First-principles data

[PBE+D3(BJ)] inverse perovskite Sr3PbO, chlorine atom occupying an oxygen lattice site, on 1 of 7 sublattice sites: calculated ε(lowest unoccupied) − ε(highest occupied) = 0.000 eV
[SevenNet-l3i5 (machine-learned potential)] monoclinic Sc4In2Al3GaN10 in Cm: compression modulus = 203 GPa
[DFT-PBEsol] monoclinic GaAl2As3 in C2/m, beryllium atom occupying an aluminum lattice site, on 1 of 10 sublattice sites: a-axis lattice constant = 6.418 Å, b lattice parameter = 11.21 Å, c-axis length = 3.715 Å, average nearest-neighbor distance at the 6-coordinate dopant site = 2.505 Å, per-atom volume change ΔV/V_0 = -1.472 %
[DFT-PBE] orthorhombic NbMnP(010) surface in Pnma, 5.4 Å thick film: E_vac − E_F = 4.28 eV
[MACE-MPA-0 (machine-learned potential)] Zn3S2Se in Imm2, (100) surface, 5.8 Å film: surface formation energy = 0.41 J m-2
[DFT-PBEsol] trigonal Al2GaNP2 in P3m1: calculated ε(lowest unoccupied) − ε(highest occupied) = 0.000 eV
[DFT-PBEsol] trigonal MoPb2 in P3_212, phosphorus atom occupying a lead lattice site, on 1 of 18 sublattice sites: substitution energy = -0.97 eV
[DFT-r2SCAN] GaSc3O6 in R-3, neutral Ga vacancy, 40-atom cell, from the pure elements: formation energy = 10.50 eV
[DFT-r2SCAN] tetragonal ordered Sc0.5Al0.5N(110) surface in P4/mmm, 10.7 Å thick film: VBM depth below vacuum = 3.76 eV
[B3LYP] benitoite (BaTiSi3O9), neutral barium self-interstitial, 28-atom host supercell (remark: doubtful): calculated widest band gap in the vicinity of the Fermi level = 2.976 eV, total magnetic moment per cell = 2 Bohr magnetons, maximum spin magnetic moment on a single atom = 0.712 Bohr magnetons
[DFT-r2SCAN] rhombohedral ordered Ge0.2Si0.8C in R3m, neutral silicon vacancy (site 3 of 4), 40-site supercell, all Δμ = 0 relative to the elemental phases (remark: doubtful: it includes the strain energy of another functional's geometry): formation energy = 7.38 eV
[DFT (LDA)] Bi3Sb5S6Se6, sheet (remark: doubtful): VBM depth below vacuum = 5.57 eV
[DFT-PBEsol] trigonal HfTa2C3 in P-3m1, neutral tantalum on the hafnium site, 24-atom host supercell: average outward displacement of the defect's nearest neighbors = -0.030 Å, maximum host-atom displacement = 0.033 Å
[DFT-PBEsol] orthorhombic TiNiSi2 in Pmm2, indium atom occupying a silicon lattice site (site 1 of 2), on 1 of 16 sublattice sites: DOS within ~0.4 eV of E_F = 0.540 states/eV per atom
[PET-OMat-S (machine-learned potential)] trigonal GeBi2Sb2Te7 in P-3m1, neutral tellurium on the bismuth site, 36-site supercell, all Δμ = 0 relative to the elemental phases (remark: doubtful: it includes the strain energy of another functional's geometry): formation energy = 1.01 eV
[DFT-r2SCAN] rock-salt SnTe(001) surface, 12.6 Å thick film: surface formation energy = 0.18 J m-2
[DFT-PBEsol] trigonal ordered Sn0.5Ge0.5 in P-3m1: DOS within ~0.4 eV of E_F = 0.087 states/eV per atom
[r²SCAN+D3(BJ)] MgZn5S3Se3 in P3m1: calculated widest band gap in the vicinity of the Fermi level = 2.235 eV, calculated ε(lowest unoccupied) − ε(highest occupied) = 2.235 eV
[DFT-PBE] o-HfO2(100) surface in Pca2_1, 10.4 Å thick film: VBM depth below vacuum = 7.22 eV
[DFT-PBEsol] pyrochlore La2Ti2O7, neutral titanium vacancy, 44-atom host supercell: total magnetic moment per cell = 4 Bohr magnetons, maximum spin magnetic moment on a single atom = 0.375 Bohr magnetons
[DFT-PBE] orthorhombic NbWS4 in Pmma, two-dimensional crystal, 1-layer slab: calculated electronic band gap = 0.00 eV
[MACE-MPA-0 (machine-learned potential)] hexagonal ScY2AlO6(11-20) surface in P-6m2, 7.1 Å thick film: surface formation energy = 0.93 J m-2
[DFT-PBE] rhombohedral RuIr(11-20) surface in R-3m, 8.0 Å thick film: E_vac − E_F = 4.57 eV
[DFT-PBEsol] cubic Al4Sb3N in P-43m: atomic volume = 22.9 Å³ per atom